Calculated properties

Q: What does DFT-r2SCAN give for an In atom (with a share of the trapped electrons; neighbours O at 2.09, 2.23, 2.23 and 2.42 Å; nearest metal Zn at 2.74 Å; 4.04 Å from the defect) at interstitial H (charge -1; as a hydroxyl; nearest metals Zn at 2.2 Å, In at 2.4 Å, Zn at 2.4 Å, Zn at 2.7 Å and Zn at 3.0 Å) in amorphous indium gallium zinc oxide with an atomic ratio of In:Ga:Zn = 1:1:2 (remark: not checked against measurements; a learned potential made the glass; it may ionize in a larger cell; metals trap two of the electrons, and in HSE06 such forms are almost never as stable as charge +1; without the cell's charged background, about 0.2 eV higher per unit of positive charge; with the core hole its sign may differ)?
A: The initial-state In 1s binding energy relative to the average for indium in the defect-free film is 0.13 eV and the ΔEB(In 1s, initial state) with respect to the same site in the defect-free cell is -0.08 eV.

Task: estimate the DFT-PBEsol result for the band of the C-H stretch of CH3 bonded to N (the 6th highest in wavenumber of 6 such; one mode per cell) at the reacting site after the step Hf(NMe2)4 → Hf(NMe2)3* + NMe2* on bare AlN(10-10) surface (cell area 0.9 nm²) (remark: not checked against measurements; the product may have lower forms; rough, from few k-points).
Answer: sum of the two in-plane components of the infrared intensity per cell 1100 km/mol